{"compound": "Fe4Pt4Pd2MnNi5", "space_group": "P2/m, monoclinic", "method": "GGA-PBEsol", "net moment [μB per atom]": 1.34}
{"compound": "Ti4TaRu3Cu2", "space_group": "Cm", "system": "neutral Ta-on-Ti antisite (site 4 of 4), 30-atom cell", "method": "r²SCAN", "mean outward shift of the defect site's first shell of neighbours [Å]": 0.015, "largest shift of a host atom [Å]": 0.072}
{"compound": "Ga5Al3N8", "space_group": "R3m, rhombohedral", "system": "oxygen incorporated on the nitrogen sublattice (site 3 of 8), 12.5% O doping", "method": "r2SCAN+rVV10", "calculated widest gap near the Fermi level [eV]": 0.919, "calculated gap between filled and empty levels [eV]": 0.000}
{"compound": "FeCo3Ni3", "space_group": "P63/m, hexagonal", "method": "EAM (force field)", "remark": "without LO-TO splitting", "top optical phonon [cm⁻¹]": 310}
{"compound": "Cs2TeO2F4(010) surface", "space_group": "C2/m, monoclinic", "system": "9.4 Å thick layer", "method": "GGA-PBEsol", "surface energy [J/m²]": 0.22}
{"compound": "LiPoO2Br", "space_group": "P21/m", "method": "r²SCAN", "volume [Å³ per atom]": 18.7}
{"compound": "Sr3SiO5 (strontium oxyorthosilicate)", "space_group": "P4/ncc, tetragonal", "system": "magnesium incorporated on the strontium sublattice (6-fold site), 1 out of 12", "method": "r²SCAN", "substitution energy [eV]": 1.47}
{"compound": "MoFe2Pt3(110) surface", "space_group": "P4/mmm, tetragonal", "system": "3.8 Å thick layer", "method": "LDA", "remark": "doubtful: it includes the strain energy of another functional's geometry", "surface energy [J/m²]": 2.98}
{"compound": "La2Pd3ZnSn4", "space_group": "C222", "system": "Ag substituting for Pd (5-fold site), 1 in 9", "method": "BEEF-vdW", "substitution energy [eV]": 1.17}
{"compound": "Ca3LaPt8", "space_group": "P1, triclinic", "method": "HSE06", "density of states within about 0.4 eV of the Fermi level [states/eV per atom]": 0.505}
{"compound": "HfNb2Mo8", "space_group": "C2/m", "method": "TM", "density of states within about 0.4 eV of the Fermi level [states/eV per atom]": 0.604}
{"compound": "Y6In5Ga", "space_group": "C2/m", "system": "neutral Y vacancy (next to 1 Ga, 7 In and 6 Y), 36-atom cell, from the pure elements", "method": "GGA-PBEsol", "defect formation energy [eV]": 1.51}
{"compound": "Si3C(001) surface", "space_group": "Cmcm, orthorhombic", "system": "5.0 Å thick layer", "method": "HSE06", "calculated band gap [eV]": 0.00}
{"compound": "orthorhombic magnesium tin nitride(100) surface", "system": "8.9 Å thick layer", "method": "r²SCAN", "surface energy [J/m²]": 1.77}
{"compound": "RbCuO2", "space_group": "C2/c", "system": "(100) surface, 9.6 Å film", "method": "HSE06", "calculated band gap [eV]": 2.06}
{"compound": "PdSn(10-10) surface", "space_group": "P63/mmc, hexagonal", "system": "10.6 Å thick layer", "method": "HSE06", "work function [eV]": 4.37}
{"compound": "InTaO4 (indium orthotantalate)", "space_group": "C2/m, monoclinic", "system": "tungsten incorporated on the tantalum sublattice, 1 out of 6", "method": "RS-DDH", "calculated widest gap near the Fermi level [eV]": 3.073, "calculated gap between filled and empty levels [eV]": 2.723, "net spin moment of the cell [μB]": 1}
{"compound": "Sn3Si3CGe5", "space_group": "Cm, monoclinic", "system": "neutral tin-site vacancy (next to 1 C), cell size N_atoms = 36", "method": "r²SCAN", "largest shift of a host atom [Å]": 0.622}
{"compound": "BaIrIn2(110) surface", "space_group": "Cmcm, orthorhombic", "system": "8.2 Å thick layer", "method": "r²SCAN", "surface energy [J/m²]": 0.92}
{"compound": "Al2PAs", "space_group": "I-42d", "system": "(110) surface, 7.9 Å film", "method": "r²SCAN", "calculated band gap [eV]": 1.64}
{"compound": "Ba2Pt4InSn", "space_group": "P-3m1", "system": "(10-10) surface, 8.0 Å film", "method": "r²SCAN", "mean distance to the nearest neighbour [Å]": 2.766, "distance between the film's outermost nuclei [Å]": 6.407, "shortest distance between two atoms [Å]": 2.619}
{"compound": "VMo2CrN4(11-20) surface", "space_group": "P-6m2, hexagonal", "system": "6.9 Å thick layer", "method": "HSE06", "remark": "doubtful: it includes the strain energy of another functional's geometry", "surface energy [J/m²]": 2.82}
{"compound": "Ca2MnBr6", "space_group": "C2/m, monoclinic", "system": "two-dimensional crystal, 1 layer thick", "method": "r2SCAN+rVV10", "net moment [μB per atom]": 0.56}
{"compound": "TaNb2Rh3", "space_group": "P4/mmm, tetragonal", "system": "tungsten incorporated on the tantalum sublattice, 1 out of 4", "method": "OFR2", "density of states within about 0.4 eV of the Fermi level [states/eV per atom]": 0.796}
{"compound": "Nb4NiInC2", "space_group": "P-6m2", "system": "(11-20) surface, 7.8 Å film", "method": "HISS", "density of states within about 0.2 eV of the Fermi level [states/eV per atom]": 0.330}
{"compound": "MnCO3 (manganous carbonate)", "space_group": "P2/c, monoclinic", "system": "(001) slab, 11.6 Å thick layer", "method": "GGA-PBEsol", "remark": "not the ground state", "electron affinity [eV]": 3.41}
{"compound": "CsLiPbSe2(010) surface", "space_group": "C2/m, monoclinic", "system": "9.0 Å thick layer", "method": "r2SCAN+rVV10", "electron affinity [eV]": 1.48}
{"compound": "Y6SiAs2Se3", "space_group": "C2/m", "method": "LDA", "density of states within about 0.4 eV of the Fermi level [states/eV per atom]": 0.288}
{"compound": "Sr2GeO4", "space_group": "P21/m", "system": "neutral Sr vacancy (site 1 of 2), 28-atom cell", "method": "r²SCAN", "calculated widest gap near the Fermi level [eV]": 3.309, "calculated gap between filled and empty levels [eV]": 0.327}
{"compound": "La6In2Au10Ag3Ga9", "space_group": "C2, monoclinic", "system": "closely spaced impurity pair", "method": "GGA-PBEsol", "shortest distance between the two In atoms [Å]": 3.099}
{"compound": "Pt3Pd2Zn4(10-11) surface", "space_group": "P-3m1, trigonal", "system": "10.1 Å thick layer", "method": "HSE06", "calculated band gap [eV]": 0.00}
{"compound": "ZrIBr2", "space_group": "Amm2, orthorhombic", "system": "tellurium incorporated on the iodine sublattice, 1 out of 8", "method": "optB88-vdW", "remark": "doubtful: it includes the strain energy of another functional's geometry", "substitution energy [eV]": 0.81}